First-principles data

We ran r2SCAN on nickel at the cobalt position (NiCo) in Sc3Co2Pd in P4/mmm (1 in 8) and found that its electronic DOS in a window of about ±0.4 eV centered on the Fermi energy is 0.403 states/eV per atom, its spin polarization P close to the Fermi level is 37.05 %, its net μ_spin per cell is 4.379 Bohr magnetons and its maximum local spin moment is 1.347 Bohr magnetons. When I substituting for Se (site 1 of 3) in Ge2SSe3 in Cm (1 in 18) is calculated with r2SCAN+D3(BJ), the calculated largest energy gap near the Fermi level is 1.039 eV and the calculated highest occupied to lowest unoccupied eigenvalue gap is 0.000 eV. When antimony at the selenium position (SbSe) (site 3 of 3) in ZrSn2Se6 in P-3m1 (1 in 24) is calculated with LDA (remark: doubtful), the substitutional energy is 1.4 eV. When the KCaBrI2 (010) surface in P2_1/m (4.6 Å film) is calculated with r2SCAN, the average nearest-neighbor distance is 2.927 Å, the slab thickness between the outermost nuclei is 4.113 Å and the separation of the closest pair of atoms is 2.710 Å.